{"formula": "CaC2N2Se2", "sg": "C2/c", "xc": "PBEsol", "mean atomic volume [Å³ per atom]": 18.2}
{"formula": "Hf3Al4B2", "sg": "R32", "xc": "PET-OMat-S (machine-learned potential)", "polycrystalline shear modulus in the Voigt-Reuss-Hill approximation [GPa]": 73.08, "isotropic Young's modulus in the Voigt–Reuss–Hill (VRH) scheme [GPa]": 185.1, "highest phonon frequency at q = 0 for the cell used in the calculation [1/cm]": 614.9, "Poisson's ratio νH in the Hill approximation": 0.267, "longitudinal wave speed cL in a polycrystal [km s⁻¹]": 5.355, "transverse elastic wave velocity in the polycrystal [km s⁻¹]": 3.021}